DFT (PBEsol) predicts that a neutral vacant Sc site (site 1 of 2) in Al3GaSc2N6 in P3m1 (48-atom supercell) (remark: doubtful) has a M_tot per cell of 0.174 μB and a largest atomic spin magnetic moment of 0.041 μB. BEEF-vdW gives V substituting for Ti in Zr2TiGeO8 in C222 (1 in 4) a M_tot per cell of 0.999 μB and a largest atomic spin magnetic moment of 0.954 μB. GAM gives neutral interstitial Cu in AlK2H5 in P4/mmm (32-atom supercell) a M_tot per cell of 1 μB and a largest atomic spin magnetic moment of 0.140 μB. r2SCAN+rVV10 gives an As-on-Mg substitution in rock-salt magnesia (1 in every 27 substituted) a M_tot per cell of 1 μB and a largest atomic spin magnetic moment of 0.363 μB. DFT (r2SCAN) predicts that a neutral vacant Rb site in CrRb2H5 in P4/mmm (32-atom supercell) (remark: not the ground state) has a M_tot per cell of 11 μB and a largest atomic spin magnetic moment of 2.211 μB. DFT (PBEsol) gives a Mn-on-Mo substitution (next to 8 Mo) in Mo3W in Fm-3m (1 in every 24 substituted) (remark: doubtful: the moment doesn't fit the electron count, so bands are partly filled on this k-mesh) a M_tot per cell of 3.222 μB and a largest atomic spin magnetic moment of 2.634 μB. r2SCAN+D3(BJ)-ATM gives P substituting for Se (site 5 of 8) in ZrSn4S2Se8 in P3m1 (1 in 24) a M_tot per cell of 1 μB and a largest atomic spin magnetic moment of 0.442 μB. DFT (PBEsol) gives Pd substituting for Sb (site 2 of 2) in hexagonal GeSb4Te7 in P-3m1 (1 in 16) (remark: doubtful) a M_tot per cell of 0.000 μB and a largest atomic spin magnetic moment of 0.000 μB.